Simulation summary

Task: estimate the LDA result for hexagonal cobalt monoboride in P-6m2.
Answer: lowest optical phonon at the zone centre (negative if imaginary) 580.2 cm⁻¹

Task: estimate the PBEsol result for tetragonal Fe5Ge2Mo in P-4m2.
Answer: energy of formation -0.05 eV per atom

Task: estimate the SevenNet-l3i5 (machine-learned potential) result for Ag2In2SeS3 in C2 (+0.5% biaxial strain in the (001) plane).
Answer: energy relative to the unstrained cell 0.252 meV/atom and mean in-plane stress, positive in tension 0.308 GPa

Task: estimate the AFQMC result for hexagonal BBaFO3Zn in P-6.
Answer: cohesive energy 5.470 eV/atom